{"formula": "IrF4(ads) → IrF3(ads) + F(ads) on the Ir(111) surface", "xc": "rev-vdW-DF2", "iridium-fluorine distance in the activated complex (bond being broken) [angstrom]": 2.14, "rigid-slab imaginary frequency at the first-order saddle point, given as a positive number [1/cm]": 81, "net Bader charge on the adsorbate in the activated complex [e]": -0.95, "ZPE difference between transition state and initial state [eV]": -0.02}